| formula | symmetry | method | ΔEf [eV/atom] |
|---|---|---|---|
| Mo2Ti | Cmmm, #65 | HSE06 | -0.03 |